formula	space group	case	theory	remark	highest optical phonon frequency at Γ [cm^-1]
Mg2Cd2HgTe5	R3m	at 4.5 GPa	DFT (PBEsol)	without LO-TO splitting	299
TiNbAl	Imm2	-	DFT (PBEsol)	without LO-TO splitting	327
Ca2Rh2Hg	Immm	-	DFT (r2SCAN)	without LO-TO splitting	214
SrCd₂Bi₂	C2/m	on the lattice of SrZn2Bi2	hybrid DFT (HSE06)	without LO-TO splitting	136